DFT results

| Compound | Symmetry | Case | Method | Remark | E_surf [J m⁻²] |
|---|---|---|---|---|---|
| Mg3CdV4F16(1 0 0) slab | No. 65 | - | r2SCAN+U | - | 0.68 |
| cuprous oxide(2 0 -1) slab | No. 12 | - | r2SCAN+U | - | 0.64 |
| MgZnO2 | P4/nmm | (110) surface | DFT-r2SCAN | - | 0.95 |
| ordered Hf0.5Zr0.5O2(1 0 -1) slab | No. 4 | - | DFT-r2SCAN | perhaps lowered by a distortion | 1.48 |
| wurtzite gallium antimonide(11-20) slab | No. 186 | - | r2SCAN+rVV10 | - | 0.61 |
| Zr2Ge(3 3 2) slab | No. 140 | - | DFT-r2SCAN | - | 1.99 |
| RbRhS2(10-11) slab | No. 166 | - | r2SCAN+rVV10 | - | 0.74 |
| Mo3N4(0001) slab | No. 166 | - | DFT-r2SCAN | - | 1.62 |